With EAM (force field), we obtain for PtCuAl (P3m1) (remark: doubtful: it relaxed to a cell whose proportions differ from the given one's by over 8%) a softest optical mode frequency at q = 0 (negative if unstable) of 79.58 cm^-1.